Computed values

harmonic transition-state theory on rev-vdW-DF2 predicts that the surface reaction between RuOF4* and AlH3* giving AlH3F* and RuOF3* on ruthenium (0001) (remark: this method missed its lab check on barriers) has a log10 of the forward rate constant in s⁻¹ (200 °C, per site at unit coverages) of 11.1, a log10 of the forward rate constant in s⁻¹ (300 °C, per site at unit coverages) of 11.2, a log10 of the forward rate constant in s⁻¹ (400 °C, per site at unit coverages) of 11.3 and a log10 of the backward rate constant in s⁻¹ (300 °C, per site at unit coverages) of -9.4.
r2SCAN+rVV10 predicts that one Mo adatom on freestanding perfect 1H-WSe2 monolayer with the in-plane lattice expanded by 6% biaxially (at the first-order saddle point of the penetration path) has a deformation energy of the sheet of 0.97 eV.
RPBE//rev-vdW-DF2 predicts that the reaction Al(CH3)2Cl* + TiF4* → Al(CH3)2ClF* + TiF3* on the Al-terminated Al3Ti(110) surface (remark: an adsorbate has partly split; only an estimate, as no saddle converged) has an activation barrier from the separately adsorbed reactants of 1.06 eV.
r2SCAN+rVV10 gives hexafluorobutadiene adsorbed on hydroxylated bixbyite Y2O3(111), with 3.1 bridging OH per nm² (coverage 0.52 per nm², intact) (remark: at best metastable, as a reacted form is lower in r2SCAN+rVV10) a shortest bond from adsorbate C to surface Y of 2.61 Å, a shortest bond from adsorbate F to surface Y of 2.51 Å, a shortest bond from adsorbate C to surface O of 1.33 Å, a shortest hydrogen bond (O-H···F, from the surface's H to the acceptor) of 1.95 Å, a largest change in C-C bond length on adsorption of 0.187 Å and a largest change in C-F bond length on adsorption of 0.161 Å.
LAK with a full core hole on r2SCAN geometries gives an O atom (neighbours Zn at 1.92 Å (which has 4 O), Zn at 1.94 Å (5 O), In at 2.08 Å (5 O)) in amorphous InGaZnO_x (In/Ga/Zn molar ratio 1/3/6) (no defects, quench #2, broadening = 1 eV, energy calibrated to expt. ZnO peak) (remark: not checked against measurements; a learned potential made the glass) a peak cross-section of the O K-edge absorption (1st of 2 peaks) of 1.07 Mb and a peak cross-section of the O K-edge absorption (2nd of 2 peaks) of 0.41 Mb.
r2SCAN-D4//PBE0-D3(BJ) gives the gas-phase reaction CH3NHCHCH2 → CH3NH2 + C2H2 (remark: not checked against measurements) a reaction enthalpy at 298 K of 180.0 kJ/mol.
DFT (PBEsol) gives a Zn_i center in germanium (most stable configuration on the diffusion path) (remark: the same calculation in r2SCAN missed its lab check) an isotropic principal value of the elastic dipole (positive if it expands the crystal) (charge +2, Fermi level at the valence band top) of 7.4 eV.
transition-state theory on HSE06-D3(BJ)//r2SCAN+rVV10 gives the reaction OH* + BuSH → SBu* + H2O (BuSH = butanethiol) on hydroxylated hexagonal La2O3(0001), with 10.0 OH per nm² (1.20 nm² cell, gas at 10 Pa) (remark: r2SCAN+rVV10 missed its lab check on sticking probabilities; an upper limit; includes a rearrangement of the surface; no saddle was found; the slab has a lower form; the surface has many forms, and lower ones may exist) a log10 of the net rate per site in s⁻¹, ignoring competing reactions (150 °C) of 4.4, a log10 of the net rate per site in s⁻¹, ignoring competing reactions (250 °C) of 4.4, a log10 of the net rate per site in s⁻¹, ignoring competing reactions (350 °C) of 4.3 and a log10 of the net rate per site in s⁻¹, ignoring competing reactions (450 °C) of 4.3.
LAK on r2SCAN geometries gives a Ga atom (bonded to 4 O; 3.12 Å from the defect) at interstitial H (charge -1; as a hydroxyl; nearest metals Zn at 2.3 Å, Ga at 2.3 Å, Ga at 2.5 Å, Ga at 2.6 Å and Zn at 2.9 Å) in InGaZnO4 (amorphous) (remark: such values missed their lab check; a learned potential made the glass; it may ionize in a larger cell; metals trap two of the electrons, and in HSE06 such forms are almost never as stable as charge +1; the sign means little, as η is near 1) a quadrupole coupling C_Q of ⁷¹Ga of 8.8 MHz.
PBEsol + harmonic transition-state theory on rescaled r2SCAN geometries and vibrations predicts that F migration by the interstitial mechanism in TaSi2 (P6222) (in the slowest direction, nearly isotropic) (remark: not checked against measurements; most of the impurity would be trapped at vacancies, so a measured diffusivity would be lower) has a log10 of the diffusivity in m²/s (100 °C) of -13.3, a log10 of the diffusivity in m²/s (400 °C) of -10.4, a log10 of the diffusivity in m²/s (800 °C) of -9.2, an activation energy of diffusion (Arrhenius slope at 400 °C) of 0.45 eV and a log10 of the diffusion prefactor D0 in m²/s (400 °C) of -7.0.
harmonic transition-state theory on rev-vdW-DF2 gives the reaction CF2O* → CF2* + O* on Rh(211) (remark: this method missed its lab check on barriers) a log10 of the forward rate constant in s⁻¹ (200 °C) of 4.1, a log10 of the forward rate constant in s⁻¹ (300 °C) of 5.7, a log10 of the forward rate constant in s⁻¹ (400 °C) of 6.8, a log10 of the backward rate constant in s⁻¹ (300 °C, per site at unit coverages) of 2.7 and a log10 of the reaction probability per collision from the gas (300 °C) of -4.2.
r2SCAN-D4//ωB97X-D3(BJ) gives the gas-phase dissociation ZrMeF → ZrMe + F (remark: not checked against measurements; a ground state's spin is unsure) a bond dissociation energy at 0 K of 6.81 eV.